Computed values

formula	space group	case	method	result
TaVP2	P-3m1, no. 164	-	r2SCAN-L	density of states within about 0.2 eV of the Fermi level 0.566 states/eV per atom; mean Fermi velocity 2.656 10⁵ m/s
cadmium cyanamide	R-3m, no. 166	uniaxially strained by +1.5% along [1-100], zero transverse strain	DFT (PBEsol)	energy relative to the unstrained cell 0.931 meV/atom; uniaxial stress, positive in tension 1.723 GPa